First-principles data

formula	case	theory	remark	result
reaction Al(N(CH3)2)3* → Al(N(CH3)2)2* + N(CH3)2* on Al/Sc-terminated Al3Sc(111) precovered with 2.0 acac per nm²	2.03 nm² cell, acac: acetylacetonate	harmonic transition-state theory on optB88-vdW//rev-vdW-DF2	the same calculation in rev-vdW-DF2 missed its lab check on clean surfaces' barriers; the layer rearranges into a higher form than its reference, and a lower one may exist; may be too fast, as any rise to the separated fragments isn't counted	log10 of the rate constant of the forward reaction in s⁻¹ at 200 °C 4.8; log10 of the rate constant of the forward reaction in s⁻¹ at 300 °C 6.3; log10 of the rate constant of the forward reaction in s⁻¹ at 400 °C 7.3
splitting of CHCHCCHCHCHCC* into co-products CHCCHCHCHCC* and CH* on the (100) face of rhodium	-	harmonic transition-state theory on optB88-vdW//rev-vdW-DF2	the same calculation in rev-vdW-DF2 missed its lab check on barriers	log10 of the rate constant of the forward reaction in s⁻¹ at 200 °C 0.6; log10 of the rate constant of the forward reaction in s⁻¹ at 300 °C 2.9; log10 of the rate constant of the forward reaction in s⁻¹ at 400 °C 4.5; log10 kb (s⁻¹ per site, unit coverages) at 300 °C -2.0
the reaction CH3CH(CH2)CH3* → CH3C(CH2)CH3* + H* on Al-terminated Al3Ta(110) precovered with 17.2 Al per nm²	1.4 nm² cell	harmonic transition-state theory on r²SCAN+rVV10//rev-vdW-DF2	the same calculation in rev-vdW-DF2 missed its lab check on clean surfaces' barriers; the surface itself rearranges	log10 of the rate constant of the forward reaction in s⁻¹ at 200 °C 4.9; log10 of the rate constant of the forward reaction in s⁻¹ at 300 °C 6.4; log10 of the rate constant of the forward reaction in s⁻¹ at 400 °C 7.4
the reaction SiCl3N(C(CH3)(NCH(CH3)2))(CH(CH3)2)* → iPr-amd* + SiCl3* on Ni/Si-terminated NiSi(010) (axes b < a < c)	iPr-amd: N,N'-diisopropylacetamidinate	harmonic transition-state theory on RPBE//rev-vdW-DF2	a lower, chelated state may have been missed; the path may rise further; may include a sideways shift of the top layer, which this method favours; only an estimate, as no saddle converged; the reactant is unbound in this method, so this means little	log10 of the rate constant of the forward reaction in s⁻¹ at 200 °C -4.4; log10 of the rate constant of the forward reaction in s⁻¹ at 300 °C -1.5; log10 of the rate constant of the forward reaction in s⁻¹ at 400 °C 0.5
SiH3CH3* → SiH2CH3* + H* on the Si-terminated CoSi2(111) surface with 1.8 PF3/nm² preadsorbed	1.12 nm² surface supercell	harmonic transition-state theory on optB88-vdW//rev-vdW-DF2	the same calculation in rev-vdW-DF2 missed its lab check on clean surfaces' barriers	log10 of the rate constant of the forward reaction in s⁻¹ at 200 °C 6.0; log10 of the rate constant of the forward reaction in s⁻¹ at 300 °C 7.0; log10 of the rate constant of the forward reaction in s⁻¹ at 400 °C 7.7; log10 kb (s⁻¹ per site, unit coverages) at 300 °C 3.8
scission of surface-bound RuCl(CO)2 into surface-bound RuCl(CO) and CO on the Al/Ru termination of RuAl(110)	-	harmonic transition-state theory on rev-vdW-DF2	this method missed its lab check on barriers	log10 of the rate constant of the forward reaction in s⁻¹ at 200 °C 11.1; log10 of the rate constant of the forward reaction in s⁻¹ at 300 °C 11.4; log10 of the rate constant of the forward reaction in s⁻¹ at 400 °C 11.6; log10 kb (s⁻¹ per site, unit coverages) at 300 °C 9.9
CH3C(CH)(O)O* → CH3C(C)(O)O* + H* on Ir(100)	-	harmonic transition-state theory on r²SCAN+rVV10//rev-vdW-DF2	the same calculation in rev-vdW-DF2 missed its lab check on barriers	log10 of the rate constant of the forward reaction in s⁻¹ at 200 °C 6.0; log10 of the rate constant of the forward reaction in s⁻¹ at 300 °C 7.3; log10 of the rate constant of the forward reaction in s⁻¹ at 400 °C 8.2; log10 kb (s⁻¹ per site, unit coverages) at 300 °C 6.6
the reaction MoBr4* + H* → MoBr3* + HBr* on Mo/Si-terminated tetragonal MoSi2(110)	-	harmonic transition-state theory on RPBE//rev-vdW-DF2	the saddle is only one stage's, and another may be higher; DFT didn't follow the whole path; the saddle is mainly another motion than the bond's breaking	log₁₀(k1/s⁻¹), forward step, per site with θ = 1 for each adsorbed reactant, T = 200 °C -6.6; log₁₀(k1/s⁻¹), forward step, per site with θ = 1 for each adsorbed reactant, T = 300 °C -3.2; log₁₀(k1/s⁻¹), forward step, per site with θ = 1 for each adsorbed reactant, T = 400 °C -0.7; log10 kb (s⁻¹ per site, unit coverages) at 300 °C 8.3